Simulation summary

crystal; space group; functional; remark; formation enthalpy [eV per atom]
tetragonal Cl4IRb5; P4/mmm; GGA-PBEsol; doubtful: it includes the strain energy of another functional's geometry; -1.8
trigonal yttrium scandium gallium nitride YScGaN3; P3m1; GGA-PBE; -; -1.1
orthorhombic copper zinc oxide CuZnO2; Ima2; GGA-PBE; -; -0.9
hexagonal B3N4Sc; P-6m2; PET-OMat-S (machine-learned potential); doubtful: it includes the strain energy of another functional's geometry; 0.1